With LAK ΔSCF on r2SCAN geometries, we obtain for an In atom (neighbours O at 2.14, 2.14, 2.15, 2.40 and 2.49 Å; H at 1.80 Å; nearest metal In at 3.16 Å; 1.8 Å from the defect) at an O vacancy holding one H (charge +1; as H on metal; the missing O was bonded to 3 In; nearest metals In at 2.0 Å, In at 2.5 Å, In at 3.2 Å, In at 3.3 Å and Ga at 3.5 Å) in amorphous In-Ga-Zn-O (In:Ga:Zn = 3:2:1) (remark: not checked against measurements; a learned potential made the glass; without the cell's charged background, about 0.2 eV higher per unit of positive charge) an In 3d binding energy relative to the average for indium in the defect-free film of 0.04 eV.